Compound; Space group; System; Method; Remark; Result
RhSi; Pnma, No. 62; zirconium substitutional on rhodium, rich limits from the elemental reference phases or the onset of spontaneous vacancy formation, neglecting secondary compound phases; optB86b-vdW on r²SCAN geometries; "not checked against measurements; may not be converged with the cell's size"; "solution energy (Rh-rich, Zr from bulk Zr) 1.50 eV; solution energy (Si-rich, Zr from bulk Zr) -0.07 eV"
first transition state in the aqueous cleavage of the Si-O bond of SiF3-OAl(OH)3⁻ (a cluster model of a silicate of Al) by acid hydrolysis with H3O⁺; -; "3 further explicit waters, etchant at 1 mol/L, associative path; at this point: Si-O forms and H transfer"; ωB97M-V/SMD//B3LYP-D4; -; "Si-O Wiberg bond order (bond to the leaving group) 0.79; intrinsic atomic orbital charge on the central Si 2.02 e; intrinsic atomic orbital charge on the leaving O -1.08 e; Si-O Wiberg bond order (forming bond) 0.41"
interstitially incorporated C close to where the Al2O3 film meets the 4H-SiC(0001) substrate; -; 2.8 Å into the amorphous Al2O3 from interface 1, the Si face, (0001), of 4H-SiC against Al2O3, bonded to 1 Al + 2 O at charge +2, bonded to 2 Al + 1 H + 1 O at charge -2; HSE; "one site in one model; this method missed its lab check"; isotropic C-13 hyperfine coupling of the atom with the most spin (charge state +1) 122.8 MHz
the transition state in the aqueous cleavage of the Si-Si bond of SiH2-Si on an edge of a ten-atom cage cut from silicon and capped with H, as on a (100) face (a cluster model of silicon) by acid hydrolysis with H3O⁺; -; "3 further explicit waters, etchant at 1 mol/L, direct path with no adduct; at this point: Si-O forms, Si-Si breaks and 2 H transfers"; B3LYP-D4/C-PCM; -; "Si-Si distance (bond to the leaving group) 3.576 Å; magnitude of the imaginary frequency 560 cm-1; Si-O distance (forming bond) 1.730 Å; angle between the forming bond and the bond to the leaving group 167 degrees"
the reaction Si3H8* → SiH3SiHSiH3* + H* on Ni-terminated δ-Ni2Si(100) (axes b < a < c) precovered with 13.4 Si per nm²; -; 1.05 nm² cell; rev-vdW-DF2; -; "Si-H distance in the transition state (breaking bond) 1.82 Å; magnitude of the transition state's imaginary frequency (rigid slab) 235 cm-1; net Bader charge on the adsorbate in the transition state -0.18 e; zero-point correction to the forward barrier -0.09 eV"
As solute at the Σ9(114)[1-10] STGB in bcc Mo; -; solute on the Mo site 1.9 Å away from the interface plane, boundary area of 0.84 nm² per solute atom; r²SCAN; this method missed its lab check; segregation energy from a substitutional site in bulk Mo (negative if bound) -0.77 eV
the reaction Ti(CH3)Cl3* → Ti(CH3)Cl2* + Cl* on Al-terminated Al3Ti(110); -; -; harmonic transition-state theory on rev-vdW-DF2; this method missed its lab check on barriers; "log10 of the forward rate constant in s⁻¹ (200 °C) 7.7; log10 of the forward rate constant in s⁻¹ (300 °C) 8.7; log10 of the forward rate constant in s⁻¹ (400 °C) 9.5; log10 of the backward rate constant in s⁻¹ (300 °C, per site at unit coverages) 11.3; log10 of the reaction probability per collision from the gas (300 °C) 0.0"
LiF(100); -; ligand transfer F* + SiHCl(CH3)2 → Cl* + SiHF(CH3)2, which hands Cl to a top Li atom (originally bonded to 5 F), 1.18 nm² cell; r²SCAN+rVV10; the saddle covers only part of the step; "zero-point correction to the activation barrier (from the adsorbed state) 0.00 eV; zero-point correction to the transition-state energy (relative to the separated reactants) 0.00 eV"
MgO; Fm-3m; Li on Mg's site, charge +1, spin 1, about Cs symmetry, nucleus: O with 6 Mg at 2.06 to 2.13 Å, 2.95 Å from the atom with the most spin, mean of 2 alike; DD-PBE0 on HSE06 geometries; HSE06, which gave the structure, may spread the hole too far; "isotropic ¹⁷O hyperfine coupling a -0.99 MHz; axial ¹⁷O hyperfine coupling b (A∥ = a + 2b) -2.63 MHz; quadrupole coupling eQVzz/h of ¹⁷O -0.78 MHz; net spin on the atom (in its Voronoi cell) 0.028 electrons"
zinc-blende CdTe; F-43m; Cr on Cd's site, net spin 3 μB at charge +1 and 4 μB at charge 0; DD-r²SCAN; such values missed their lab check; "vertical emission energy if radiative (electron capture at charge +1) 1.34 eV; vertical photoionization energy (hole release from charge +1) 0.46 eV"
N-decorated V_O near the interface between the (100) face of orthorhombic Hf0.5Zr0.5O2 and amorphous Al2O3; -; 0.7 Å into the a-Al2O3 from interface 1; r²SCAN; "one site in one model; a metastable level in HSE06; the same calculation in HSE06 missed its lab check"; transition level above valence band of orthorhombic Hf0.5Zr0.5O2 (0/-1) 1.73 eV
monoclinic HfO2; P2_1/c, No. 14; magnesium substitutional on hafnium adjacent to a titanium substitutional on hafnium, M_tot = 0 μ_B at q = 0, M_tot = 1 μ_B at q = -1, metastable state at q = -1; r²SCAN; "one charge is never the lowest (negative U); the carrier moves to other atoms on the way, and a lower barrier may exist; one vibration describes it poorly; from an extrapolated curve; such barriers missed their lab check, and real ones can be far lower"; Marcus capture barrier (electron capture at charge 0) 0.10 eV
bare (110) face of In0.5Ga0.5As; -; "surface Ga atom (bonded to 3 As, and to Cl of the adsorbate; 0.4 Å below the adsorbate-free surface's top heavy atom) beside reacted SiH2Cl2 (split into ClH2Si (on As) and Cl (on Ga)), at a coverage of 0.69/nm²"; r²SCAN+rVV10; "the alloy is an ordered stand-in; other products may be lower"; "shortest bond length Ga-As 2.43 Å; longest bond length Ga-As 2.58 Å; bond length Ga-Cl (to the adsorbate) 2.20 Å"
Si-Si bond cleavage in Si(OH)3-SiH3 (a cluster model of silicon) by HF2⁻ in aqueous solution; -; 6 additional explicit water molecules, 1 M etchant, associative mechanism; LC-ωPBE-D3(BJ)/SMD//B3LYP-D4; this method missed its lab check; Gibbs energy of the intermediate relative to the separated reactants (adduct, 25 °C) 34.8 kJ/mol
Si(100)-(2×1):F with F–Si–Si–F dimers; -; "C atom (in C4F5; bonded to 2 C, and to Si of the surface) of reacted hexafluorobutadiene (split into C4F5 (on Si) and F (on Si)), at a coverage of 0.85/nm²"; PBEsol ΔSCF on r²SCAN+rVV10 geometries; "its lab check passed, but had no case like this; other products may be lower"; core-level C 1s binding energy (from the vacuum level of the adsorbate-free surface, calibrated to one measured line) 290.78 eV
4H-SiC; -; beryllium substitutional on silicon adjacent to fluorine in an interstitial position, 4H polytype, charge -1, C1 symmetry, local vibrational mode: the highest of 5, mainly a stretch of C-F; r²SCAN; may lie within the host's longitudinal optical band; "harmonic wavenumber 994 cm-1; harmonic wavenumber (¹³C in place of ¹²C at a C 1.45 Å from the defect's F) 985 cm-1"
beta-Si3N4; -; carbon substitutional on nitrogen adjacent to hydrogen in an interstitial position, N site with Si coordination number 3 and average bond distance 1.74 Å, supercell moment 1 μB for charge -1, 0 μB for charge -2, metastable atomic arrangement for charge -2; HISS; "one charge is never the lowest (negative U); the pair isn't bound at some charges; such barriers missed their lab check, and real ones can be far lower"; "classical capture barrier from the configuration-coordinate curves (electron capture at charge -1) 0.24 eV; Marcus capture barrier (electron capture at charge -1) 0.22 eV"
AlP (F-43m) with Si on 6.25% of the P sites (1.5×10²¹ cm⁻³); -; periodic array of neutral dopants, at the undoped r2SCAN lattice, no spin-orbit coupling; LAK on r²SCAN geometries; "not checked against measurements; its carriers are neither clearly free nor bound; the valence band edge is ill-defined"; "calculated mean energy of the impurity band in the gap (above the valence band edge) 0.15 eV; calculated bottom of the impurity band in the gap (above the valence band edge) -0.13 eV; calculated top of the impurity band in the gap (above the valence band edge) 0.42 eV; filling of the impurity band in the gap 76 %; share on Si of the impurity band in the gap 24 %; share on Si's neighbors of the impurity band in the gap 18 %"
HfO2:(Ba,Ta) in the polar Pca2₁ phase, on 3.12% and 6.25% of cation sites respectively; -; fully relaxed, one Hf29Ta2BaO64 special quasirandom structure (SQS), single-domain, x_1 along the long axis and x_3 along P, with P referenced to fluorite; r²SCAN+rVV10; not checked against measurements; "piezoelectric constant d33 -2.4 pm/V; piezoelectric constant d31 -3.5 pm/V; piezoelectric constant d32 -1.7 pm/V; piezoelectric constant d15 -2.3 pm/V; piezoelectric constant d24 7.9 pm/V; piezoelectric constant d33,f of a clamped film (along c) -4.02 pm/V"
α-quartz SiO2(0001) with 9.7 geminal silanols per nm², after adding 2.8 HCl per nm²; -; one impact of a neutral 50 eV Ar atom, incident along the normal, on a line that passes 1.88 Å from Cl 2.1 Å above the top and 0.48 Å from H 0.6 Å above the top, slab at 0 K; r²SCAN molecular dynamics; one trajectory, not a mean; "closest approach of the projectile to any Cl atom 2.04 Å; closest approach of the projectile to any H atom 1.54 Å; closest approach of the projectile to any O atom 1.49 Å; closest approach of the projectile to any Si atom 2.49 Å"
MgCp2 adsorbed on GaN(0001), with NH2 on three in four of the top Ga atoms and NH3 on the rest; -; molecular adsorbate, areal density 0.95 nm⁻²; r²SCAN+rVV10; the slab has an unscreened polarization field; "net Bader charge on the adsorbate -0.02 e; vacuum level shift on adsorption 0.04 eV"
InGaZnO4 (amorphous, surface OH: 6.9 nm⁻²); -; "band of the bend of OH bonded to Ga and In (the 2nd highest in wavenumber of 3 such; one mode per cell) at the reacting site after the step O-H* + O-AlCl2* → (O)2AlCl* + HCl (earlier: AlCl3 monomer binds at O-H and loses Cl as HCl), 1.2 nm² surface cell"; GGA-PBEsol; "not checked against measurements; one small patch, and a learned potential made the glass; other bonds also changed, which the equation doesn't show; the product may have lower forms"; infrared intensity (per cell, field normal to the surface) 0.6 km/mol
diamond-cubic Ge; -; mercury on a lattice site, at the measured lattice, charge 0, spin 1, about C3v symmetry, nucleus: Hg with 4 Ge at 2.50 to 2.57 Å, part of the defect and with the most spin; DD-PBE0 on HSE06 geometries; "the ground state is unsure; probably depends on the cell's size; sensitive to the k-mesh"; net spin on the atom (in its Voronoi cell) 0.157 electrons
monoclinic ZrO2; P2_1/c, No. 14; aluminum substitutional on zirconium adjacent to a chlorine substitutional on oxygen, charge -1, spin 1/2, on the O site with 3 Zr at a mean 2.09 Å, about C1 symmetry, nucleus: Zr with 6 O at 2.11 to 2.29 Å and 1 Cl at 2.52 Å, with the most spin; r²SCAN on HSE06 geometries; not checked against measurements; quadrupole coupling eQVzz/h of ⁹¹Zr -20.9 MHz